First-principles data

crystal, system, functional, remark, mean harmonic wavenumber weighted by IR intensity [cm-1]
"SiO2(101) (α-cristobalite, 4.9 NH2/nm²)", "band of the Si-N stretch of NH2 bonded to Si (mixed with the motion of the slab's own bonds; 4 modes per cell) at the reacting site after the step N-H* + HfCl4 → N-HfCl3* + HCl, simulation cell of 1.6 nm²", DFT (PBEsol), such values missed their lab check in r2SCAN+rVV10; one of several forms of this termination; the product may have lower forms, 860